Simulation summary

1. a single Pt adatom on Co(0001) under 1.5% of biaxial tension: RPBE distance to the nearest Co atom (at the easiest hop's saddle) 2.40 Å, height above the clean surface's outermost atom (at the easiest hop's saddle) 1.91 Å, Bader charge (at the easiest hop's saddle) -0.53 e, magnitude of its Hirshfeld spin moment (at the easiest hop's saddle) 0.60 μB